First-principles data

Q: What does r2SCAN+rVV10 give for SrCrSiS4 [I-4]?
A: The magnetization M is 0.00 Bohr magnetons per atom.

Task: estimate the r2SCAN+U+rVV10 result for FeWCl₆ [P2, monoclinic].
Answer: calculated bandgap energy 1.04 eV

Q: What does r2SCAN give for Ti₃Mn₂Sb₃O [P6₃/mcm, hexagonal]?
A: The maximum local magnetic moment is 3.55 μB, the Js is 0.00 T, the magnitude of the spin polarisation of the Fermi-level density of states is 0.0 % and the min(E_non-FM) − EFM is -12 meV per magnetic atom.

Q: What does r2SCAN+D4 give for Si3BrCl6 [R-3]?
A: The ΔEf is -1.00 eV per atom.

Task: estimate the HSE06 result for AuTeBr [P2₁/c, monoclinic].
Answer: calculated smallest direct gap 1.56 eV

Task: estimate the r2SCAN result for MnCo3C [Pm-3m].
Answer: cell volume per atom 10.5 Å³/atom

Task: estimate the r2SCAN+U result for K₂V₅O₁₀ [C2/m, monoclinic].
Answer: maximum local magnetic moment 1.44 μB, Js 0.41 T and min(E_non-FM) − EFM 3 meV per magnetic atom

Task: estimate the r2SCAN+U result for NaBeTiCl₇ [P1̄, triclinic] (non-spin-polarized).
Answer: ΔEf -1.75 eV per atom

Q: What does rev-vdW-DF2 give for SnSe [P63mc]?
A: The magnetization M is 0.00 Bohr magnetons per atom.

Q: What does PBEsol+DMFT at 600 K with a fixed double counting, paramagnetic give for LaHfCo₆B₄ [Pmmm, orthorhombic]?
A: The PM-state E_gap (DMFT) is 0.0 eV, the DMFT mass enhancement is 1.3, the γ_DMFT per f.u. is 18.9 mJ/(mol K²), the largest equal-time local moment ⟨m_z²⟩^(1/2) from dynamical mean-field theory (DMFT) is 1.43 μB and the maximum persistent local moment μ_loc (one Cartesian component, paramagnetic DMFT) is 0.2 μB.

Q: What does r2SCAN+D4 give for Ag₃Bi₂Te₃I₃ [P31m, trigonal]?
A: The cell volume per atom is 35.3 Å³/atom.

Q: What does r2SCAN+D3 give for YSI [Pmmn, orthorhombic]?
A: The ΔEf is -2.09 eV per atom.

Task: estimate the HSE06 result for KNa₅O₃ [P3m1, trigonal].
Answer: calculated smallest direct gap 2.78 eV

Q: What does r2SCAN give for EuSO₄ [P3̄m1, trigonal] (remark: the magnetic order is undecided)?
A: The maximum local magnetic moment is 6.75 μB, the Js is 0.91 T and the min(E_non-FM) − EFM is 0.0 meV per magnetic atom.

Q: What does r2SCAN give for EuZr(BO₃)₂ [R3̄, rhombohedral]?
A: The ΔEf is -3.14 eV per atom.

Measurements on Tl4V2O7 (phase not stated) find a density of 8.21 g/cm³ (292 K).
Q: What does PBE give for Tl₄V₂O₇ [P3̄m1, trigonal]?
A: The mass density is 6.77 g/cm³, the decomposition energy (negative if stable) is -1 meV atom⁻¹ and the cohesive energy is 4.86 eV per atom.